First-principles data

r2SCAN run on Rh in Fm-3m, freestanding nanowire (growth direction [110], diameter 0.96 nm), 14 atoms per unit cell (remark: magnetic here, unlike the bulk, perhaps spuriously; functionals differ widely on its moments) finished: density of states at the Fermi level = 1.34 states/(eV atom)
LDA on PBEsol geometries run on Cu in Fm-3m, randomly distributed O interstitials, 2.9 defects per 100 lattice sites finished: density of states at the Fermi level = 0.30 states/(eV atom)
r²SCAN on PBEsol geometries run on ZrN in Fm-3m, randomly distributed Zr vacancies, 5.8 defects per 100 lattice sites, i.e. 12% of the Zr sublattice finished: density of states at the Fermi level = 0.23 states/(eV atom)
RPBE on rescaled r²SCAN geometries run on TiSi in Pnma, freestanding nanowire (growth direction [100], diameter 0.42 nm), wire stoichiometry Ti3Si3, 6 atoms in the 1D unit cell (remark: partly reconstructed from the ideal cut) finished: N(E_F) (with broadening, E_F within the gap) = 0.0132 states/(eV atom)
r2SCAN run on CoSi in P213, free-standing (100) slab, 0.66 nm thick,, 12 atomic layers thick, Co/Si termination on both sides, each cut 0.87 Å above the adjacent Co/Si layer, ordered N adsorption on the top side at a coverage of 5.2 atoms/nm² (remark: magnetic here, unlike the bulk, perhaps spuriously; functionals differ widely on its moments) finished: DOS(E_F) normalised by the number of atoms in the conductor = 0.308 states/(eV atom)
r²SCAN on PBEsol geometries run on Al3Nb in I4/mmm, randomly distributed O interstitials, D0_22 phase, defect concentration 3.1 per 100 lattice sites finished: density of states at the Fermi level = 0.097 states/(eV atom)
PBEsol run on amorphous Ir20Al80, melt-quenched (remark: a learned potential made the glass) finished: N(E_F) = 0.29 states/(eV atom)
PBEsol on rescaled r²SCAN geometries run on Ag in Fm-3m, free-standing (110) slab, 3.05 nm thick,, 21 ML thick finished: density of states at the Fermi level = 0.287 states/(eV atom)